monoclinic MnFe3Ni4 (P2/m), (001) biaxial strain, ε = -0.75% by DFT-PBEsol => average volume per atom 10.6 Å³ per atom